crystal; symmetry; system; theory; result
GaInSe2; P3m1; -; r2SCAN+D3(BJ); "unit cell dimension a 3.881 Å; unit-cell edge length c 16.51 Å"
Sn2Sb2Te5; P-3m1; -; r2SCAN+rVV10; "unit cell dimension a 4.370 Å; unit-cell edge length c 17.69 Å"
eulytine (Bi4Si3O12); -; substitutional vanadium impurity at the bismuth site, substituted fraction x = 1/8; r2SCAN meta-GGA; "unit cell dimension a 10.21 Å; average distance from the dopant site to its 3 nearest neighbors 1.899 Å; lattice volume change on a per-atom basis -2.782 %"
Cr23C6; Fm-3m; substitutional gallium impurity at the chromium site (Ga_Cr) (4-fold site), substituted fraction x = 1/23; r2SCAN meta-GGA; "unit cell dimension a 10.52 Å; average distance from the dopant site to its 4 nearest neighbors 2.587 Å; lattice volume change on a per-atom basis 1.068 %"